Y2CoAl4Ge2, (001) film, about 10 Å thick (on the ordered crystal's own axes) / DFT (LDA) / electron work function 3.0 eV
tetragonal intermetallic Mg$_{3}$ZrIr$_{4}$ (P4/mmm), neutral Mg vacancy (V$_{\mathrm{Mg}}$) (site 3 of 3), 32-atom host supercell, chemical potentials taken from the elemental phases / MACE-MPA-0 (machine-learned potential) / ΔE$_{f}$ 3.0 eV